Simulation summary

We ran PBEsol on intermetallic Au₇In₂Ga₂ in C2/m, monoclinic and found that its E_form is -0.15 eV per atom. When intermetallic Nb₆MoPd in I4/mmm, tetragonal is calculated with PBEsol, the E_form is -0.09 eV per atom. When B₃Al₄As₆P in Imm2, orthorhombic is calculated with r2SCAN, the E_form is -0.23 eV per atom. When Cu₂CdSnS₃Se in Cm, monoclinic (Cm configuration, 50% heteroatomic pairs) is calculated with r2SCAN-L (remark: doubtful: it includes the strain energy of another functional's geometry), the E_form is -0.41 eV per atom. When intermetallic Ti₂IrRh₅ in I4/mmm, tetragonal is calculated with PBEsol, the E_form is -0.66 eV per atom. We ran WC on NaMg₂AlSe₄ (sodium magnesium aluminum selenide) in I4̄2m, tetragonal (remark: doubtful: it includes the strain energy of another functional's geometry) and found that its E_form is -1.11 eV per atom. We ran r2SCAN+D3(BJ)-ATM+SOC on IrAgS₄ (iridium silver sulfide) in P2/m, monoclinic and found that its E_form is -0.34 eV per atom. We ran HSE06 on intermetallic TiTaWCo in F4̄3m, cubic and found that its E_form is 0.00 eV per atom. When Hf₄NbCrN₆ (hafnium niobium chromium nitride) in Amm2, orthorhombic is calculated with r2SCAN, the E_form is -1.53 eV per atom. We ran HSE06 on UCuGa in P-62m (remark: doubtful: it relaxed to a cell whose proportions differ from the given one's by over 8%) and found that its E_form is -0.35 eV per atom. We ran PBEsol on intermetallic MgMnCo₂ in R3̄m, rhombohedral (remark: doubtful) and found that its E_form is 0.18 eV per atom. We ran r2SCAN on K₂BaIrO₅ (potassium barium iridium oxide) in Immm, orthorhombic and found that its E_form is -1.67 eV per atom. When intermetallic Ni₂GaSnAl in P2₁/m, monoclinic is calculated with optB88-vdW (remark: doubtful: it includes the strain energy of another functional's geometry), the E_form is -0.34 eV per atom. When intermetallic AlPd₃ in Pm3̄m, cubic is calculated with PBEsol, the E_form is -0.63 eV per atom. We ran PBEsol+D3(BJ) on CdSr2O3 in C2/m (remark: doubtful: it includes the strain energy of another functional's geometry) and found that its E_form is -2.45 eV per atom. We ran PBEsol on Ag5Al4 in P63/mcm and found that its E_form is -0.02 eV per atom. We ran r2SCAN on ZrCoSi (zirconium cobalt silicide) in P6₃mc, hexagonal and found that its E_form is -0.71 eV per atom. We ran PBEsol on intermetallic Ni₂CuSn in P4/mmm, tetragonal and found that its E_form is -0.16 eV per atom. When Sc₅SbS₄Te₅ in P3m1, trigonal is calculated with r2SCAN+D3(BJ), the E_form is -1.47 eV per atom. When YAgSe₂ (yttrium silver selenide) in R3̄m, rhombohedral is calculated with rVV10, the E_form is -1.17 eV per atom. When BaRuN3 in C2/m is calculated with vdW-DF-cx, the E_form is -0.49 eV per atom. We ran BEEF-vdW on Cu₂HgSnSeS₂Te in Cm, monoclinic and found that its E_form is -0.22 eV per atom. When intermetallic TiNbRh₆In₄ in Cmmm, orthorhombic is calculated with vdW-DF3-opt2 (remark: doubtful: it includes the strain energy of another functional's geometry), the E_form is -0.48 eV per atom. We ran vdW-DF-cx on ScHf₃C₂Te₂ in P3m1, trigonal and found that its E_form is -0.96 eV per atom. We ran SevenNet-l3i5 (machine-learned potential) on MgCdRh₈Zn₄Si₂ in I4/mmm, tetragonal and found that its E_form is -0.55 eV per atom. We ran HSE06 on intermetallic PtNiAl₂ in I4̄m2, tetragonal and found that its E_form is -0.90 eV per atom. We ran r2SCAN on Ti4PtAl5 in P4/mmm and found that its E_form is -0.57 eV per atom. When intermetallic LaAg₂Sn₂ in I4/mmm, tetragonal is calculated with LDA (remark: doubtful: it includes the strain energy of another functional's geometry), the E_form is -0.46 eV per atom. We ran MACE-MPA-0 (machine-learned potential) on Sc₅Sb₄Se in Immm, orthorhombic and found that its E_form is -1.07 eV per atom. We ran MACE-MPA-0 (machine-learned potential) on intermetallic BaAgNiAl₅ in C2/m, monoclinic and found that its E_form is -0.32 eV per atom. When MnNiF6 in R-3 is calculated with HSE06, the E_form is -2.46 eV per atom. We ran HSE06+D3(BJ) on TaNb₂ReS₈ (tantalum niobium rhenium sulfide) in P6̄m2, hexagonal (remark: doubtful: it includes the strain energy of another functional's geometry) and found that its E_form is -1.03 eV per atom.